First-principles data

At the r²SCAN+rVV10 level, a free-standing (101) film of 8 cation layers cut from monoclinic (P21/c) HfO2 (with 3 H2O taken up on each face per 41 Å² cell) (remark: not checked against measurements; rough) shows an energy of a triplet state above the singlet of 5.1 eV.